First-principles data

At the HSE06 on r²SCAN geometries level, an O atom (bonded to 1 In, 1 Ga and 2 Zn; 2.88 Å from the defect) at an O vacancy holding two H (charge 0; as two H on metals; the missing O was bonded to 1 Ga and 2 Zn; nearest metals Zn at 1.5 Å, Zn at 2.7 Å, Zn at 2.8 Å, Zn at 3.5 Å and Ga at 3.5 Å) in amorphous InGaZnO4 (a-InGaZnO4) (remark: such values missed their lab check; a learned potential made the glass; the structure isn't a minimum in HSE06; includes a lasting rearrangement of the glass; the sign means little, as η is near 1) shows a ¹⁷O quadrupolar coupling constant C_Q of 4.01 MHz.